DFT results

[PET-OMAD-S (machine-learned potential)] MgCdSSe in Pm, Br substituting for S (next to 3 Cd and 1 Mg), 1 in 8: substitutional energy = 0.4 eV
[GGA-PBEsol] ordered Cd₀.₈Hg₀.₂Se₀.₂Te₀.₈ in Cm, substitutional zinc impurity at the cadmium site (site 4 of 4), 1 in every 12 substituted: substitutional energy = 0.0 eV
[LDA] ZrPdIn₅ in P4/mmm, substitutional copper impurity at the palladium site, 1 in every 4 substituted (remark: doubtful: it includes the strain energy of another functional's geometry): substitutional energy = 1.5 eV
[PBEsol+D3(BJ)] Al₆Ge₅ in R3̄c, substitutional zinc impurity at the aluminum site, 1 in every 24 substituted (remark: doubtful: it includes the strain energy of another functional's geometry): substitutional energy = 0.4 eV
[BEEF-vdW] TaCrN in P31m, substitutional sulfur impurity at the nitrogen site (site 2 of 2), 1 in every 9 substituted: substitutional energy = 0.7 eV
[r2SCAN+rVV10+SOC] GeBi₂Te₄ in R3̄m, substitutional sulfur impurity at the tellurium site (3-fold site), 1 in every 16 substituted (remark: doubtful: it includes the strain energy of another functional's geometry): substitutional energy = -0.1 eV
[r²SCAN] Nb4Mo3Rh in Pmmm, Sc substituting for Nb (next to 4 Mo and 4 Rh), 1 in 16: substitutional energy = -0.3 eV
[HSE] D019 trititanium aluminide, substitutional magnesium impurity at the aluminum site, 1 in every 6 substituted (remark: doubtful: it includes the strain energy of another functional's geometry): substitutional energy = 2.0 eV
[rVV10] SnSb2Te4 in R-3m, Re substituting for Sn, 1 in 4: substitutional energy = 3.2 eV
[MS1] Ba2SnTiO6 in Fm-3m, Sc substituting for Ti, 1 in 4 (remark: doubtful: it includes the strain energy of another functional's geometry): substitutional energy = 1.4 eV
[r2SCAN+rVV10] MgRuIn₂ in Cmcm, substitutional silver impurity at the ruthenium site, 1 in every 6 substituted: substitutional energy = 0.0 eV
[r²SCAN] ScPdP in P31m, Au substituting for Pd, 1 in 9: substitutional energy = 1.2 eV